Calculated properties

formula, system, theory, remark, result
Ge(110) surface with all other sites capped by H, "band of the rock of CH3 bonded to Si (mixed with the wag of SiH2 bonded to C and Ge; 2 modes per cell) at the reacting site after the step SiH3CH3(g) → SiH2CH3* + H* (at two bonded surface atoms (bare Ge and bare Ge)), cell covering 1.4 square nanometres", rev-vdW-DF2, not checked against measurements; the product may have lower forms, "infrared intensity (per cell, field normal to the surface) 94 km/mol"
a-SiO2 (4.1 OH/nm²), "band of the antisymmetric C-H stretch of CH3 bonded to N (4 modes per cell) at the reacting site after the step O-H* + O-Hf(NEtMe)3* → (O)2Hf(NEtMe)2* + HNEtMe (earlier: Hf(NEtMe)4 binds at O-H and loses NEtMe as HNEtMe), cell covering 1.5 square nanometres", DFT-PBEsol, "not checked against measurements; one small patch, and a learned potential made the glass; the product may have lower forms", "infrared intensity (per cell, field normal to the surface) 37 km/mol"
otherwise H-terminated Si(001)-2×1, "band of the umbrella of GeH3 bonded to Si (2 modes per cell) at the reacting site after the step Ge2H6(g) → GeH3* + GeH3* (at the two atoms of one dimer (bare Si and bare Si)), cell covering 2.4 square nanometres", r2SCAN+rVV10, "not checked against measurements; this method's intensities are noisy on Si and Ge, and weak ones by twofold or more; the product may have lower forms", "infrared intensity (per cell, field normal to the surface) 160 km/mol"
β-Si3N4(10-10) with 4.5 NH2/nm² and 4.5 NH/nm², "band of the antisymmetric N-H stretch of hydrogen-bonded NH2 bonded to Si (6 modes per cell), cell covering 1.3 square nanometres", DFT-PBEsol, not checked against measurements, "infrared intensity (per cell, field normal to the surface) 3.3 km/mol"
clean AlN(10-10), "band of the free N-H stretch of weakly hydrogen-bonded NH2 bonded to Al and N (one mode per cell) at the reacting site after the step N2H4(g) → N2H3* + H* (at two bonded surface atoms (bare Al and bare N)), cell covering 1.2 square nanometres", DFT-PBEsol, "not checked against measurements; the product may have lower forms; rough, from few k-points", "infrared intensity (per cell, summed over both in-plane directions) 7.4 km/mol"
hydroxylated α-Al2O3(0001) surface with 15.3 bridging OH groups per nm², "band of the O-H stretch of OH bonded to two Al (the lower in wavenumber of 2 such; one mode per cell) at the reacting site before the step O-H* + SiMe3Cl → O-SiMe3* + HCl, cell covering 1.4 square nanometres", DFT-PBEsol, not checked against measurements, "infrared intensity (per cell, field normal to the surface) 6.8 km/mol"
hydroxylated monoclinic HfO2(-111) slab carrying 2.3 bridging and 2.3 terminal OH groups per square nanometer, "band of the torsion of OH bonded to Hf (mixed with the Hf-O stretch of OH bonded to Hf; one mode per cell) at the reacting site before the step OH* + CF3COOH → O2CCF3* + H2O, cell covering 1.3 square nanometres", DFT-PBEsol, not checked against measurements, "infrared intensity (per cell, field normal to the surface) 39 km/mol"
"4H-SiC(0001), with one OH on each top Si atom", "band of the O-H stretch of weakly hydrogen-bonded OH bonded to Si (one mode per cell) at the reacting site after the step O-H* + SiMe3(NMe2) → O-SiMe3* + HNMe2, 1.0 nm² cell", r2SCAN+rVV10, not checked against measurements; an idealized termination; the product may have lower forms, "infrared intensity (per cell, field normal to the surface) 19 km/mol"
hydroxylated wurtzite ZnO(0001) surface at a bridging OH coverage of 5.6 nm⁻², "band of the bend of OH bonded to three Zn (the lower in wavenumber of 2 such; one mode per cell) at the reacting site before the step O-H* + MoO2Cl2 → O-MoO2Cl* + HCl, cell covering 1.1 square nanometres", DFT-PBEsol, "not checked against measurements; the slab has an unscreened polarization field; less sure, as it couples to atoms that were held", "infrared intensity (per cell, field normal to the surface) 0.0 km/mol"
"W(110), with half a layer of O in threefold hollows (2×1)", "band of the antisymmetric W-O stretch of O bonded to three W (the lower in wavenumber of 2 such; 8 modes per cell), cell covering 1.1 square nanometres", r2SCAN+rVV10, not checked against measurements, "infrared intensity (per cell, field normal to the surface) 1.9 km/mol"